DFT results

| Formula | Case | Method | Minimum Ru-W internuclear distance [Å] | Bader charge q_B of the Ru impurity [e] | Grain boundary expansion relative to the clean boundary, measured along the boundary normal [Å] |
|---|---|---|---|---|---|
| Ru at the Σ3 (111)[1-10] symmetric tilt grain boundary in bcc W | substituting for W, 5.75 solute atoms per nm² | r2SCAN | 2.41 | -1.00 | -0.26 |